Computed values

SG4 run on Mg3Y2Cu in R-3m finished: DOS within ~0.4 eV of EF = 0.947 states/eV per atom
TM run on tetragonal LaNi2GeSb in P4/nmm, no. 129, (110) facet, 8.6 Å thick layer finished: work function Φ = 4.01 eV
GGA-PBEsol run on monoclinic Sr2AuCu in P21/m, no. 11, (010) facet, 8.9 Å thick layer finished: work function Φ = 2.86 eV
GGA-PBEsol run on monoclinic Ca2AlF8 in C2/m, no. 12, (100) facet, 13.1 Å thick layer finished: surface energy σ = 0.59 J m-2
HISS run on hexagonal Sc2Co3Ga in P63/mmc, no. 194 (remark: doubtful: it relaxed to a cell whose proportions differ from the given one's by over 8%) finished: cell volume per atom = 13.7 Å3/atom
GGA-PBEsol run on Ag5Al3, film with its surfaces parallel to the (100) planes, ~9 Å slab cut parallel to the {103} planes of the tetragonal parent structure finished: work function Φ = 4.39 eV
r²SCAN run on trigonal Sr3Fe2PbO9 in P-3m1, no. 164 finished: density ρ = 6.420 g cm⁻³, mean nearest-neighbour (NN) spacing = 2.089 Å, lattice constant a = 5.594 Å, unit cell dimension c = 6.926 Å, average distance from Sr to its 12 nearest neighbors = 2.809 Å
HSE run on rhombohedral Rb4PbBr6 in R-3c, no. 167, V_Br^0 defect, 44-atom cell, μi = μi(pure element) (remark: doubtful: it includes the strain energy of another functional's geometry) finished: formation energy = 3.22 eV